Calculated properties

Compound & Space group & Functional & Remark & Largest atomic moment [μB] & Magnetisation [T] & Lead of parallel spins over the best other order [meV per magnetic atom] \\
\hline
Co$_{2}$O(PO$_{4}$) & Pnnm, No. 58 & r2SCAN+U & the magnetic order is undecided & 2.43 & 0.60 & 1 \\